Computed values

| Formula | Space group | Case | experiment | Theory | Remark | Result |
|---|---|---|---|---|---|---|
| W2Mo2S5Te3 | Pm | neutral W-on-Mo antisite (next to 4 S and 2 Te), 24-atom cell, from the pure elements | - | rVV10 | - | defect formation energy 0.4 eV |
| LuH2O2Cl | Pnma | - | - | SCAN+rVV10 | - | calculated widest gap near the Fermi level 5.317 eV; calculated gap between filled and empty levels 5.317 eV |
| Ba4SrCa3Te8 | R-3m | - | - | DFT-r2SCAN | - | volume 39 Å³/atom |
| gamma-H4NI | - | isolated sheet, 1 layer | - | HISS | - | mean electron mass 0.52 m_e |
| Ag3TeS3 | P21/m | neutral vacancy on the sulfur sublattice (VS) (site 1 of 3), 28-atom cell, from the pure elements | - | mBEEF | doubtful: it includes the strain energy of another functional's geometry | defect formation energy 0.2 eV |
| BaSrMgPd | R3m | (11-20) surface, 11.4 Å film | - | DFT-r2SCAN | - | work function 2.7 eV |
| Mg2Sn2GeO8 | C2/m | - | - | DFT (LDA) | - | hole mass (harmonic mean over directions) 2.485 m_e |
| thortveitite-type indium disilicate | - | - | - | DFT (LDA) | - | calculated band gap 2.8 eV |
| La6Ag2Zn | P-3m1 | - | - | DFT-r2SCAN | - | lattice constant a 5.531 Å; lattice constant c 10.36 Å; density 6.742 g/cm³; mean distance to the nearest neighbour 3.197 Å; shortest distance between two atoms 3.154 Å |
| HfTi2Se | - | (110) thin film, about 10 Å thick (on the ordered crystal's own axes), with Mn for the outermost Ti | - | DFT-PBEsol | - | net moment 0.5 μB/atom |
| YAgS2 | C2 | (100) surface, 10.0 Å film | - | DFT-r2SCAN | - | electron affinity 4.0 eV |
| BaHfP2 | C2/m | - | - | vdW-DF3-opt1 | - | volume 24 Å³/atom |
| Sc6CoNiIn4 | I4/mmm | - | - | MACE-MPA-0 (machine-learned potential) | - | volume 20 Å³/atom |
| ordered Cd0.8Zn0.2Te(100) surface | I-4 | 5.1 Å film | - | r2SCAN+D4 | doubtful: it includes the strain energy of another functional's geometry | surface energy 0.5 J/m2 |
| Ru2IrSi3(101) surface | P4/mmm | 11.2 Å film | - | DFT-r2SCAN | - | work function 4.7 eV |
| Fe2Pd8Au | - | (001) film, about 12 Å thick (on the ordered crystal's own axes) | - | DFT-HSE06 | doubtful: the cells may be in different spin or electronic states, so their differences needn't come from the stated change | density of states within about 0.2 eV of the Fermi level 0.344 states/eV per atom; spin polarisation near the Fermi level -43.17 %; largest spin moment on one atom 3.835 μB |
| MnCo2Ge | I4/mmm | - | MnCo2Ge (Heusler, Fm-3m): saturation moment per atom = 1.23 μB | r2SCAN+rVV10 | - | net moment 1.3 μB/atom |
| Co4PdNi2 | Cm | - | - | DFT-r2SCAN | - | lattice constant a 4.389 Å; lattice constant b 2.532 Å; lattice constant c 14.47 Å; density 9.540 g/cm³; mean distance to the nearest neighbour 2.471 Å; mean distance from Pd to its 12 nearest neighbours 2.598 Å |
| MnPt2Al(110) surface | P4/mmm | 4.0 Å film | - | DFT-r2SCAN | not the ground state | density of states within about 0.2 eV of the Fermi level 0.354 states/eV per atom; largest spin moment on one atom 4.433 μB |
| Ag3PSe4 | Pmn21 | manganese-for-silver substitution (MnAg) (site 2 of 2), 1 in 12 | - | DFT-PBEsol | - | lattice constant a 7.838 Å; lattice constant b 7.164 Å; lattice constant c 6.604 Å; mean distance from the doped site to its 6 nearest neighbours 2.746 Å; change in volume per atom -0.443 % |
| Ba2SrIn | P4mm | cesium-for-barium substitution (CsBa) (12-fold site), 1 in 16 | - | BEEF-vdW | doubtful: it includes the strain energy of another functional's geometry | substitution energy 0.5 eV |
| Ca2CoCuN2 | Pmmm | neutral antisite copper on the calcium sublattice (CuCa), 24-atom cell | - | DFT-r2SCAN | doubtful: the moment doesn't fit the electron count, so bands are partly filled on this k-mesh | net spin moment of the cell 0.688 μB; largest spin moment on one atom 1.653 μB |
| MgNbPt2(110) surface | P4/mmm | 6.1 Å film | - | DFT-r2SCAN | - | calculated band gap 0.0 eV |
| WCo2Pt | I-4m2 | neutral W vacancy, 36-atom cell | - | DFT-r2SCAN | - | mean outward shift of the defect site's first shell of neighbours -0.006 Å; largest shift of a host atom 0.035 Å |
| Si | Ia-3 | Ge substituting for Si, 1 in 64 | - | DFT-PBEsol | - | substitution energy 0.2 eV |
| NiAs-type titanium monoselenide | - | gallium-for-titanium substitution (GaTi), 1 in 18 | - | DFT-r2SCAN | - | density of states within about 0.4 eV of the Fermi level 0.741 states/eV per atom |
| CaFe2Si2 | I4/mmm | Ge substituting for Si, 1 in 10 | - | r2SCAN+rVV10 | - | substitution energy 0.2 eV |
| Y3Sb2Se | P-3m1 | iodine-for-selenium substitution (ISe), 1 in 4 | - | DFT-PBEsol | - | density of states within about 0.4 eV of the Fermi level 0.358 states/eV per atom |
| TlPdF3 | Pm-3m | In substituting for Tl, 1 in 8 | - | MACE-MPA-0 (machine-learned potential) | - | substitution energy 0.2 eV |
| Ti3Ru | Immm | (010) surface, 6.7 Å film | - | PET-OMAD-S (machine-learned potential) | - | surface energy 2.1 J/m2 |
| Ca2Pt2Sn(100) surface | Immm | 8.9 Å film | - | N12 | - | density of states within about 0.2 eV of the Fermi level 0.656 states/eV per atom |
| VW2TaS8 | P3m1 | neutral vacancy on the sulfur sublattice (v(S)) (site 2 of 8), 36-atom cell | - | HSE06+D3(BJ) | - | largest spin moment on one atom 0.344 μB |